Relaxed structures from a DFT study of these cases:
- N on O's site with added F near the interface of amorphous Al2O3 on amorphous InGaZnO4
- N on O's site near the interface of amorphous Al2O3 on amorphous InGaZnO4

They can include metastable forms and reference structures, such as a clean host or a free molecule. Learned potentials proposed many of the starting structures, and made any amorphous part.

A periodic cell (Al52FGa20In20NO157Zn20), relaxed in HSE06:
271
Lattice="11 0 0 0 11 0 0 0 25.6374" pbc="T T T"
O 7.569 9.464 0.232
O 0.256 9.907 0.24
Ga 8.292 3.765 0.308
In 2.579 3.959 0.474
Zn 6.886 0.228 0.624
O 5.677 7.197 0.626
Zn 3.537 0.541 0.669
Ga 5.68 5.316 1.071
O 8.956 5.341 1.092
In 10.933 6.135 1.145
In 3.564 7.517 1.075
O 1.376 7.704 1.116
In 9.4 9.067 1.057
O 5.83 3.231 1.165
O 3.827 5.4 1.281
O 3.049 2.217 1.619
O 9.096 2.695 1.597
Zn 0.002 2.893 1.617
O 3.335 9.794 1.573
O 0.395 0.963 1.727
Zn 1.459 9.632 1.827
O 0.913 4.494 2.181
O 5.782 0.27 2.292
Ga 5.816 2.092 2.545
O 9.663 7.53 2.537
O 8.832 10.541 2.5
O 6.379 5.577 2.857
Zn 8.443 5.802 2.961
Ga 10.392 0.287 3.089
O 4.297 7.701 3.088
Ga 2.847 2.023 3.418
In 4.298 9.883 3.44
Zn 8.849 2.862 3.504
O 0.429 9.721 3.507
O 7.194 2.001 3.748
O 1.088 6.74 3.729
O 4.608 2.658 3.857
Zn 5.021 4.663 3.986
Ga 1.381 4.891 3.951
Ga 10.748 7.979 3.97
O 2.912 0.34 4.091
In 7.403 10.885 4.115
O 1.655 3.022 4.344
O 9.296 4.532 4.288
Zn 2.892 7.141 4.303
In 6.011 7.316 4.318
O 6.038 9.374 4.406
O 10.126 1.441 4.49
O 3.24 5.199 4.562
O 7.895 6.903 5.018
Zn 1.647 10.179 5.034
O 3.032 8.85 5.169
Ga 5.669 2.384 5.489
O 6.213 4.147 5.49
Zn 0.084 3.003 5.63
O 8.723 10.057 5.55
O 10.627 8.132 5.765
O 6.534 0.851 5.864
O 0.867 4.922 5.862
In 8.186 4.992 5.964
O 5.13 6.821 6.214
In 2.79 4.04 6.35
In 9.793 0.529 6.489
O 4.099 2.295 6.553
In 8.638 8.222 6.622
Zn 0.277 6.542 6.697
O 0.866 10.726 6.743
O 9.7 2.595 7.016
In 3.966 8.331 6.953
Zn 2.672 0.958 7.139
O 1.446 2.549 7.127
O 9.382 6.286 7.33
O 4.214 10.422 7.38
Zn 5.645 5.478 7.621
O 1.792 7.659 7.602
In 6.386 10.817 7.597
O 7.397 4.457 7.843
O 6.956 8.806 7.844
Ga 0.868 9.261 7.917
O 4.008 4.485 7.958
O 8.421 0.41 8.113
In 8.073 2.54 8.498
Ga 4.405 2.711 8.504
O 6.055 1.796 8.59
O 10.189 9.002 8.643
In 0.255 2.977 8.778
Zn 8.64 5.512 9.015
O 3.221 1.266 9.109
O 4.204 8.318 9.055
Ga 3.809 10.274 9.234
O 1.974 9.799 9.354
Zn 2.451 7.393 9.506
O 10.835 1.115 9.626
O 9.479 3.774 9.596
O 6.039 6.093 9.588
In 6.274 8.201 9.786
O 1.724 3.832 9.954
In 9.261 10.825 9.985
Zn 1.515 0.466 10.181
Ga 10.222 7.931 10.213
O 5.332 10.448 10.234
O 4.59 3.359 10.338
O 8.676 6.941 10.302
O 0.733 6.905 10.4
F 7.718 9.554 10.548
Zn 6.082 1.312 10.567
O 8.037 1.552 10.555
Ga 4.93 5.142 10.717
O 3.46 6.341 10.879
Ga 2.917 2.89 11.095
O 10.225 9.44 11.349
In 1.263 5.242 11.547
In 9.263 2.827 11.613
O 2.139 1.349 11.737
Zn 7.96 6.319 12.013
O 5.837 8.04 11.989
Ga 4.054 7.609 12.086
O 3.314 9.338 12.052
O 0.06 3.599 12.173
O 5.162 1.424 12.254
Zn 4.923 10.504 12.308
O 2.862 4.162 12.417
O 5.847 5.235 12.403
O 8.469 4.563 12.458
O 10.087 1.213 12.893
Ga 0.932 1.37 13.12
Ga 9.844 9.045 13.1
O 8.345 7.897 13.17
Ga 2.121 9.256 13.425
O 0.551 8.265 13.529
Ga 5.821 2.416 13.6
O 0.606 5.585 13.649
O 3.375 7.027 13.633
N 5.785 4.398 13.652
Ga 6.651 8.42 13.679
Zn 3.818 4.976 13.789
O 7.659 2.368 13.896
Al 0.029 3.975 13.907
O 6.145 10.173 13.928
O 1.465 10.859 14.042
Al 7.943 4.156 14.069
O 1.062 2.657 14.397
O 9.515 10.016 14.603
Al 0.615 6.931 14.713
In 9.232 1.163 14.834
O 9.558 3.788 14.889
O 7.645 5.652 15.008
O 3.021 9.178 15.088
O 5.255 1.571 15.236
O 5.78 7.58 15.164
Al 3.606 7.487 15.42
Al 6.109 0.004 15.506
Al 5.898 5.653 15.56
O 4.119 5.74 15.655
O 10.186 7.251 15.668
O 1.933 6.751 15.819
Al 1.961 10.464 15.772
O 3.078 3.472 15.864
Al 9.84 9.008 16.031
O 7.723 0.381 16.151
Al 1.405 2.561 16.16
Al 8.616 6.555 16.203
O 2.299 1.057 16.342
Al 2.456 5.085 16.292
Al 4.592 2.771 16.412
O 8.196 8.339 16.391
O 0.458 9.689 16.429
O 10.567 1.883 16.495
O 5.871 4.046 16.518
O 0.718 4.288 16.456
Al 9.883 3.587 16.734
O 5.497 9.8 16.677
Al 6.488 8.244 16.857
O 8.96 5.125 17.225
O 8.106 2.799 17.262
O 6.749 6.387 17.267
O 3.955 7.735 17.328
Al 7.293 4.329 17.551
O 2.727 10.179 17.667
Al 7.868 1.139 17.754
Al 4.232 9.377 17.849
O 4.333 1.981 17.942
O 2.578 5.254 18.025
O 1.553 2.564 18.142
Al 0.966 9.58 18.137
Al 2.647 1.084 18.183
Al 2.766 6.937 18.41
O 6.47 0.511 18.645
O 10.295 3.491 18.576
Al 1.098 4.33 18.591
O 1.377 7.958 18.617
O 10.197 9.09 18.62
O 9.308 0.782 18.722
Al 10.879 1.782 18.679
O 6.643 8.497 18.656
O 0.87 0.203 18.87
O 0.07 5.764 18.896
Al 7.16 6.786 19.092
Al 9.42 5.053 19.216
O 7.402 4.747 19.278
O 8.895 6.847 19.306
Al 10.668 7.439 19.299
Al 5.136 1.51 19.486
O 4.533 9.376 19.643
Al 9.469 10.303 19.667
Al 6.362 9.962 19.795
O 3.374 0.883 19.879
O 3.461 6.787 20.018
O 5.939 6.402 20.332
O 1.806 4.279 20.361
O 0.419 1.904 20.486
O 5.992 2.808 20.46
O 7.978 10.14 20.494
Al 0.934 0.199 20.756
Al 6.142 4.635 20.769
Al 4.843 7.774 20.774
O 5.587 0.362 20.896
O 9.722 4.737 20.95
O 2.036 9.773 20.861
O 0.08 7.476 21.025
Al 3.735 10.463 20.961
Al 2.92 5.476 21.059
O 10.399 10.392 21.117
Al 1.267 3.02 21.474
O 6.193 8.788 21.457
O 4.354 4.567 21.617
Al 6.598 1.675 21.82
Al 0.042 5.78 21.811
Al 1.643 8.178 21.783
O 3.606 8.315 22.02
Al 7.583 9.624 22.134
O 1.816 6.298 22.168
O 8.255 2.356 22.26
O 7.164 4.862 22.297
Al 8.853 4.213 22.401
O 2.659 2.467 22.499
O 0.977 0.459 22.564
O 0.399 3.986 22.636
O 3.85 10.965 22.753
Al 4.128 3.364 22.896
Al 10.582 10.241 22.897
O 6.994 0.112 23.011
O 9.038 9.078 23.001
O 5.594 2.395 23.122
O 9.773 5.938 23.1
Al 2.447 0.867 23.313
O 0.742 8.855 23.284
O 5.022 6.48 23.559
Al 4.136 7.944 23.637
Al 6.558 5.77 23.701
Al 5.341 10.86 23.713
Al 9.267 7.462 23.763
Al 8.686 1.73 23.876
O 9.971 0.531 24.198
O 9.293 3.55 24.213
O 7.567 7.167 24.188
O 5.359 9.155 24.242
Al 0.08 3.93 24.329
O 4.05 3.49 24.662
O 2.821 8.058 24.769
O 2.131 0.531 24.969
Al 5.702 2.663 25.013
Al 1.033 8.395 25.014
O 6.674 4.622 25.094
O 5.177 0.826 25.206
O 7.484 1.964 25.179
O 0.984 5.127 25.218
O 10.251 7.663 25.231
Al 6.546 8.228 25.184
O 0.565 2.566 25.325
Al 0.424 0.74 25.498

A periodic cell (Al52FGa20In20NO157Zn20, charge -1, net moment 1 μB), relaxed in HSE06:
271
Lattice="11 0 0 0 11 0 0 0 25.6374" pbc="T T T"
O 7.575 9.465 0.216
O 0.269 9.906 0.218
Ga 8.303 3.763 0.309
In 2.575 3.955 0.479
O 5.695 7.188 0.634
Zn 6.92 0.229 0.675
Zn 3.555 0.555 0.69
In 9.407 9.08 1.045
Ga 5.678 5.305 1.073
O 8.963 5.34 1.088
In 3.573 7.52 1.067
O 1.386 7.71 1.113
O 5.827 3.228 1.172
In 10.942 6.138 1.161
O 3.826 5.401 1.266
O 3.045 2.224 1.637
O 9.09 2.695 1.606
Zn 10.998 2.886 1.622
O 3.333 9.806 1.577
O 0.378 0.954 1.716
Zn 1.455 9.648 1.823
O 0.914 4.484 2.175
O 5.778 0.296 2.31
O 9.647 7.542 2.516
O 8.788 10.576 2.454
Ga 5.803 2.114 2.573
O 6.365 5.563 2.855
Zn 8.428 5.813 2.954
Ga 10.352 0.292 3.077
O 4.28 7.694 3.067
Ga 2.829 2.039 3.439
Zn 8.851 2.865 3.517
O 0.396 9.729 3.48
In 4.248 9.881 3.467
O 1.053 6.727 3.693
O 7.175 2.038 3.79
O 4.59 2.671 3.879
Zn 4.997 4.678 4
Ga 1.345 4.883 3.96
Ga 10.732 7.984 3.952
O 2.874 0.355 4.101
In 7.359 10.913 4.128
O 1.605 3.018 4.346
O 9.3 4.553 4.267
Zn 2.872 7.118 4.269
In 6 7.328 4.289
O 6.017 9.38 4.367
O 10.103 1.46 4.465
O 3.203 5.183 4.554
O 7.879 6.9 4.992
Zn 1.592 10.194 5.04
O 2.959 8.844 5.102
Ga 5.648 2.413 5.529
O 6.18 4.191 5.521
O 8.734 10.087 5.479
Zn 0.091 3.007 5.663
O 10.596 8.139 5.736
O 6.467 0.851 5.897
O 0.853 4.953 5.875
In 8.229 5.002 5.964
O 5.018 6.838 6.111
In 2.766 4.097 6.399
In 9.736 0.57 6.475
O 4.079 2.373 6.581
In 8.615 8.255 6.58
Zn 0.262 6.58 6.721
O 0.781 10.76 6.719
In 3.87 8.339 6.918
O 9.672 2.643 6.987
Zn 2.668 0.997 7.113
O 1.437 2.587 7.165
O 9.375 6.319 7.33
O 4.047 10.452 7.256
Zn 5.638 5.478 7.449
O 1.721 7.732 7.593
O 6.928 8.826 7.709
In 6.321 10.86 7.677
O 7.407 4.482 7.813
Ga 0.784 9.327 7.919
O 3.991 4.546 8.006
O 8.396 0.458 8.105
In 8.068 2.578 8.507
O 6.051 1.932 8.615
Ga 4.382 2.761 8.561
O 10.105 9.033 8.635
In 0.237 3.014 8.825
Zn 8.611 5.53 9.006
O 4.152 8.379 9.001
O 3.229 1.27 9.104
Ga 3.775 10.294 9.139
O 5.934 6.219 9.326
O 1.921 9.82 9.352
O 10.885 1.105 9.573
O 9.447 3.791 9.612
Zn 2.295 7.611 9.566
In 6.275 8.273 9.665
O 5.508 10.497 9.75
O 1.678 3.905 9.994
In 9.296 10.862 9.979
Zn 1.57 0.519 10.204
Ga 10.048 7.935 10.208
O 8.492 6.945 10.297
O 4.534 3.472 10.377
Ga 4.759 5.332 10.42
O 0.563 6.928 10.37
F 7.761 9.557 10.439
Zn 6.122 1.244 10.543
O 8.063 1.541 10.564
O 3.257 6.447 10.789
Ga 2.871 3.027 11.157
O 10.169 9.419 11.354
In 1.23 5.363 11.585
O 2.169 1.438 11.743
In 9.192 2.835 11.694
O 3.342 9.352 11.928
Zn 7.616 6.264 11.971
Ga 4.215 7.521 12.041
O 5.83 8.497 12.004
O 5.472 5.924 12.084
O 10.931 3.747 12.178
O 5.277 1.226 12.259
O 8.117 4.482 12.439
Zn 4.976 10.344 12.416
O 2.813 4.263 12.495
O 10.165 1.187 12.867
Ga 0.993 1.294 13.14
Ga 9.86 8.951 13.095
O 8.332 7.804 13.172
Ga 2.269 9.1 13.4
Zn 4.252 4.94 13.487
O 0.574 8.248 13.543
O 3.277 7.296 13.579
Ga 5.943 2.093 13.698
O 0.641 5.583 13.71
Ga 6.711 8.452 13.739
O 7.8 2.198 13.871
Al 0.041 3.978 13.922
O 1.539 10.766 13.987
N 5.855 3.961 14.061
Al 7.86 4.061 14.125
O 6.265 10.191 14.086
O 1.06 2.63 14.38
O 9.516 9.938 14.595
Al 0.663 6.94 14.738
In 9.318 1.059 14.828
O 9.541 3.829 14.88
O 7.595 5.602 15.061
O 5.788 7.58 15.205
O 3.104 9.211 15.156
O 5.334 1.457 15.386
Al 3.655 7.495 15.383
O 4.137 5.715 15.457
Al 5.891 5.635 15.705
O 10.221 7.226 15.689
Al 1.96 10.435 15.721
Al 6.21 10.934 15.674
O 1.987 6.758 15.84
O 3.094 3.406 15.902
Al 9.846 8.974 16.048
Al 1.421 2.535 16.15
Al 2.518 5.056 16.195
Al 8.657 6.508 16.165
O 7.843 0.301 16.25
O 2.27 1.008 16.349
Al 4.608 2.732 16.449
O 0.735 4.263 16.445
O 8.209 8.272 16.407
O 0.464 9.675 16.427
O 10.565 1.868 16.466
Al 9.883 3.567 16.715
O 5.803 4.059 16.709
O 5.546 9.75 16.793
Al 6.508 8.194 16.916
O 8.966 5.116 17.247
O 8.105 2.794 17.256
O 6.714 6.357 17.336
O 3.998 7.682 17.33
Al 7.306 4.314 17.612
O 2.736 10.159 17.722
Al 7.92 1.143 17.798
Al 4.217 9.328 17.865
O 4.319 1.92 17.968
O 2.622 5.219 17.955
O 1.558 2.532 18.148
Al 0.985 9.569 18.134
Al 2.648 1.042 18.192
Al 2.771 6.896 18.37
Al 1.137 4.316 18.528
O 10.31 3.474 18.564
O 1.394 7.939 18.602
O 10.212 9.077 18.627
O 6.505 0.519 18.671
Al 10.909 1.781 18.724
O 6.713 8.466 18.712
O 9.342 0.8 18.782
O 0.875 0.184 18.891
O 0.11 5.744 18.887
Al 7.202 6.761 19.14
Al 9.465 5.03 19.224
O 7.447 4.724 19.332
O 8.937 6.816 19.34
Al 10.698 7.42 19.295
Al 5.135 1.485 19.503
O 4.563 9.35 19.651
Al 9.498 10.293 19.685
Al 6.392 9.947 19.801
O 3.365 0.86 19.919
O 3.478 6.766 19.988
O 1.845 4.265 20.333
O 5.958 6.377 20.358
O 0.446 1.89 20.515
O 5.993 2.788 20.473
O 8.002 10.144 20.515
Al 0.97 0.181 20.771
Al 6.156 4.613 20.787
Al 4.865 7.758 20.76
O 5.596 0.337 20.907
O 2.058 9.743 20.872
O 9.763 4.705 20.959
Al 2.945 5.465 21.041
O 0.107 7.454 21.021
Al 3.756 10.435 20.977
O 10.432 10.372 21.131
Al 1.308 3.025 21.465
O 6.216 8.769 21.471
O 4.371 4.558 21.627
Al 6.606 1.655 21.829
Al 0.071 5.763 21.816
Al 1.664 8.156 21.782
O 3.632 8.287 22.015
Al 7.598 9.614 22.146
O 1.847 6.283 22.161
O 8.263 2.342 22.26
O 7.182 4.848 22.309
Al 8.866 4.197 22.4
O 2.686 2.451 22.5
O 1.008 0.427 22.582
O 0.455 3.99 22.642
O 3.871 10.942 22.772
Al 4.144 3.356 22.907
Al 10.605 10.224 22.907
O 7.007 0.102 23.023
O 9.056 9.068 23.011
O 5.609 2.386 23.132
O 9.796 5.928 23.1
Al 2.473 0.858 23.324
O 0.755 8.826 23.283
O 5.036 6.459 23.581
Al 4.154 7.925 23.636
Al 6.575 5.757 23.71
Al 5.359 10.843 23.737
Al 9.286 7.45 23.766
Al 8.695 1.721 23.878
O 9.985 0.53 24.195
O 9.311 3.543 24.202
O 7.585 7.155 24.19
O 5.371 9.136 24.247
Al 0.095 3.936 24.327
O 4.058 3.475 24.672
O 2.835 8.051 24.763
O 2.151 0.546 24.983
Al 5.713 2.648 25.024
Al 1.044 8.383 25.015
O 6.687 4.611 25.1
O 5.196 0.816 25.223
O 7.5 1.963 25.185
O 0.989 5.136 25.221
O 10.261 7.657 25.234
Al 6.561 8.215 25.188
O 0.574 2.572 25.326
Al 0.437 0.743 25.494

A periodic cell (Al52FGa20In20NO157Zn20, charge -2), relaxed in HSE06:
271
Lattice="11 0 0 0 11 0 0 0 25.6374" pbc="T T T"
O 7.583 9.461 0.219
O 0.28 9.908 0.223
Ga 8.318 3.758 0.301
In 2.586 3.956 0.471
Zn 6.92 0.223 0.675
Zn 3.562 0.557 0.69
O 5.719 7.192 0.659
In 9.415 9.081 1.045
Ga 5.691 5.303 1.072
O 8.975 5.336 1.087
In 3.588 7.52 1.068
O 1.397 7.709 1.115
O 5.828 3.223 1.174
In 10.95 6.14 1.156
O 3.838 5.4 1.264
O 3.049 2.229 1.636
O 9.099 2.695 1.606
Zn 0.009 2.888 1.621
O 3.343 9.808 1.578
O 0.384 0.955 1.717
Zn 1.466 9.646 1.826
O 0.917 4.49 2.177
O 5.783 0.3 2.311
O 9.656 7.54 2.519
O 8.797 10.572 2.46
Ga 5.813 2.115 2.578
O 6.375 5.556 2.859
Zn 8.437 5.809 2.951
Ga 10.361 0.291 3.079
O 4.284 7.692 3.069
Ga 2.832 2.044 3.438
Zn 8.862 2.862 3.517
O 0.405 9.728 3.48
In 4.255 9.88 3.47
O 1.071 6.734 3.702
O 7.184 2.04 3.795
O 4.595 2.67 3.882
Zn 4.999 4.679 4.001
Ga 1.349 4.888 3.961
Ga 10.741 7.983 3.955
O 2.878 0.356 4.09
In 7.37 10.918 4.14
O 1.602 3.018 4.341
O 9.305 4.555 4.262
Zn 2.893 7.116 4.294
In 6.013 7.33 4.281
O 6.032 9.38 4.351
O 10.107 1.459 4.465
O 3.204 5.174 4.557
O 7.883 6.899 5.007
Zn 1.604 10.197 5.041
O 2.972 8.852 5.107
Ga 5.638 2.415 5.541
O 6.172 4.195 5.529
O 8.742 10.095 5.49
Zn 0.09 3.006 5.663
O 10.595 8.14 5.736
O 6.449 0.847 5.899
O 0.851 4.958 5.872
In 8.253 4.998 5.972
O 4.994 6.845 6.078
In 2.756 4.099 6.409
In 9.739 0.579 6.492
O 4.068 2.378 6.587
In 8.621 8.264 6.603
Zn 0.267 6.585 6.73
O 0.784 10.765 6.711
In 3.882 8.348 6.934
O 9.657 2.657 6.971
Zn 2.652 0.998 7.131
O 1.425 2.592 7.167
O 9.384 6.317 7.335
O 4.033 10.46 7.267
Zn 5.641 5.468 7.39
O 1.719 7.739 7.59
O 6.918 8.836 7.705
In 6.319 10.873 7.698
O 7.412 4.48 7.805
Ga 0.774 9.332 7.912
O 3.991 4.555 8.006
O 8.395 0.469 8.112
In 8.064 2.584 8.523
O 6.048 1.943 8.623
Ga 4.378 2.759 8.569
O 10.091 9.029 8.608
In 0.226 3.023 8.836
Zn 8.603 5.53 9.012
O 4.15 8.394 9.014
O 3.216 1.274 9.108
O 5.908 6.243 9.231
Ga 3.772 10.299 9.158
O 1.908 9.815 9.35
O 10.893 1.084 9.512
O 9.442 3.8 9.613
Zn 2.257 7.638 9.578
In 6.285 8.274 9.679
O 5.509 10.52 9.743
O 1.664 3.93 9.979
In 9.295 10.888 10.005
Zn 1.556 0.505 10.217
Ga 10.017 7.944 10.195
Ga 4.712 5.366 10.306
O 8.438 6.985 10.255
O 4.509 3.495 10.36
O 0.522 6.924 10.366
F 7.757 9.591 10.431
Zn 6.116 1.248 10.586
O 8.058 1.561 10.561
O 3.221 6.459 10.763
Ga 2.843 3.037 11.14
O 10.163 9.42 11.344
In 1.208 5.375 11.61
O 2.151 1.447 11.732
In 9.166 2.834 11.747
O 3.329 9.379 11.911
O 5.475 5.965 11.951
Zn 7.586 6.291 11.96
Ga 4.213 7.532 12.014
O 5.82 8.525 11.99
O 10.944 3.721 12.181
O 5.253 1.256 12.289
O 8.194 4.554 12.427
O 2.806 4.269 12.479
Zn 4.954 10.368 12.464
O 10.169 1.161 12.839
Ga 0.99 1.288 13.144
Ga 9.849 8.948 13.094
O 8.308 7.821 13.151
Zn 4.41 4.79 13.274
Ga 2.269 9.071 13.402
O 3.268 7.323 13.545
O 0.552 8.237 13.558
O 0.605 5.584 13.721
Ga 5.915 2.132 13.753
O 7.808 2.191 13.756
Ga 6.69 8.461 13.757
Al 0.017 3.973 13.934
O 1.536 10.751 13.972
Al 7.805 4.07 14.075
O 6.275 10.214 14.077
N 5.863 3.937 14.157
O 1.043 2.622 14.384
O 9.503 9.954 14.578
In 9.297 1.085 14.808
Al 0.627 6.932 14.776
O 9.507 3.79 14.868
O 7.556 5.565 15.112
O 5.736 7.635 15.18
O 3.096 9.199 15.163
Al 3.714 7.476 15.346
O 5.327 1.414 15.422
O 4.121 5.697 15.436
Al 5.808 5.231 15.518
O 10.163 7.216 15.705
Al 1.936 10.414 15.707
Al 6.217 10.914 15.685
O 1.993 6.761 15.831
O 3.083 3.377 15.926
Al 9.802 8.971 16.024
O 7.848 0.334 16.245
Al 1.411 2.53 16.156
Al 2.541 5.051 16.166
Al 8.563 6.516 16.234
O 2.224 0.983 16.351
O 0.724 4.258 16.441
O 8.154 8.311 16.384
O 0.436 9.656 16.421
O 10.545 1.869 16.475
Al 4.612 2.709 16.458
Al 9.857 3.57 16.716
O 5.546 9.753 16.814
O 5.732 4.05 16.912
Al 6.442 8.134 16.9
O 8.088 2.836 17.261
O 9.002 5.123 17.278
O 4.038 7.677 17.337
O 6.844 6.362 17.405
Al 7.299 4.381 17.65
O 2.721 10.146 17.735
Al 7.919 1.179 17.792
O 2.617 5.216 17.937
Al 4.211 9.332 17.86
O 4.291 1.866 17.966
O 1.552 2.523 18.15
Al 0.97 9.558 18.124
Al 2.631 1.024 18.187
Al 2.783 6.891 18.343
Al 1.137 4.315 18.505
O 10.316 3.473 18.574
O 1.402 7.932 18.601
O 6.514 0.544 18.68
Al 10.906 1.782 18.719
O 6.706 8.482 18.722
O 10.217 9.073 18.653
O 9.334 0.811 18.786
O 0.862 0.174 18.895
O 0.128 5.739 18.922
Al 9.475 5.026 19.236
Al 7.238 6.805 19.166
Al 10.715 7.418 19.312
O 7.493 4.71 19.387
O 8.965 6.825 19.395
Al 5.123 1.49 19.499
O 4.562 9.363 19.656
Al 9.502 10.305 19.685
Al 6.398 9.966 19.779
O 3.34 0.863 19.942
O 3.493 6.766 19.971
O 1.873 4.255 20.326
O 5.981 6.387 20.369
O 0.452 1.887 20.521
O 5.979 2.794 20.479
O 8.004 10.151 20.514
Al 4.875 7.766 20.739
Al 0.98 0.18 20.767
Al 6.183 4.621 20.779
O 5.593 0.344 20.909
O 2.064 9.737 20.889
O 9.787 4.695 20.976
Al 2.962 5.465 21.024
O 0.123 7.456 21.04
Al 3.758 10.439 20.975
O 10.433 10.382 21.137
Al 1.33 3.022 21.454
O 6.216 8.773 21.487
O 4.389 4.574 21.639
Al 6.603 1.659 21.818
Al 0.091 5.756 21.816
Al 1.68 8.148 21.784
O 3.644 8.266 22.015
Al 7.605 9.614 22.14
O 1.867 6.274 22.157
O 8.264 2.338 22.256
O 7.195 4.846 22.32
Al 8.873 4.185 22.396
O 2.704 2.446 22.499
O 1.016 0.423 22.588
O 0.489 3.983 22.645
O 3.879 10.93 22.779
Al 4.157 3.36 22.901
Al 10.616 10.221 22.903
O 7.021 0.105 23.027
O 9.063 9.065 23.011
O 5.618 2.384 23.136
O 9.825 5.923 23.116
Al 2.484 0.856 23.321
O 0.764 8.823 23.291
O 5.052 6.459 23.636
Al 4.167 7.923 23.635
Al 6.591 5.754 23.717
Al 5.371 10.838 23.733
Al 9.304 7.449 23.762
Al 8.69 1.705 23.869
O 9.989 0.525 24.198
O 9.32 3.534 24.197
O 7.604 7.148 24.197
Al 0.104 3.938 24.32
O 5.381 9.134 24.256
O 4.069 3.476 24.671
O 2.849 8.054 24.768
O 2.16 0.552 24.984
Al 5.72 2.644 25.024
Al 1.056 8.386 25.017
O 6.702 4.607 25.109
O 5.204 0.812 25.223
O 7.507 1.96 25.187
O 0.999 5.135 25.223
O 10.271 7.66 25.239
Al 6.571 8.207 25.187
O 0.58 2.575 25.328
Al 0.444 0.746 25.49
